DFT results

* AlPTe2Se2 (space group P1): vdW-DF3-opt1 (remark: doubtful: it relaxed to a cell whose proportions differ from the given one's by over 8%) harmonic average of the effective mass of holes over crystal directions 0.333 m_e
* AlAsS4 (space group I-4): WC (remark: doubtful) harmonic average of the effective mass of holes over crystal directions 1.330 m_e
* AuBaTe3Y (space group Cmcm, #63): rMS-RPBEl harmonic average of the effective mass of holes over crystal directions 0.279 m_e
* Cl2PtTe (space group P-1, #2), 2D sheet, 4 layers: rVV10 (remark: doubtful) harmonic average of the effective mass of holes over crystal directions 1.773 m_e
* Cl6GeLiNaPb (space group R3, #146): vdW-DF3-opt2 harmonic average of the effective mass of holes over crystal directions 1.240 m_e, mixing energy relative to Li2PbGeCl6 and Na2PbGeCl6 in the R3 structure 5.861 meV atom⁻¹
* CdPb2S3 (space group Imm2, #44): rev-vdW-DF2 harmonic average of the effective mass of holes over crystal directions 0.556 m_e
* BaGeMg (space group P213, #198): DFT (PBEsol) harmonic average of the effective mass of holes over crystal directions 0.490 m_e, shear modulus (VRH average) 15.04 GPa, VRH-averaged elastic modulus E 38.72 GPa, elastic stiffness c11 43.10 GPa, elastic stiffness c12 23.99 GPa, elastic stiffness c44 20.38 GPa
* Cd3Pb4S3Se4 (space group Cm, #8): DFT (PBEsol) (remark: doubtful: the gap is so narrow that the bands may be inverted) harmonic average of the effective mass of holes over crystal directions 0.276 m_e
* AgHg2AlS4 (space group I-42m): HSE06 hybrid DFT (remark: doubtful) harmonic average of the effective mass of holes over crystal directions 0.688 m_e
* HgSe (space group Pnma): DFT-LDA harmonic average of the effective mass of holes over crystal directions 0.604 m_e; vs measured: HgSe (zinc blende, F-43m): hole mass = 0.78 m_e
* ZrSe2 (zirconium diselenide) (space group R-3m, #166), 2D sheet, 1 layer: vdW-DF-cx harmonic average of the effective mass of holes over crystal directions 0.173 m_e
* Ba3Hf2Se8Sr (space group Pm, #6): BEEF-vdW (remark: doubtful) harmonic average of the effective mass of holes over crystal directions 1.360 m_e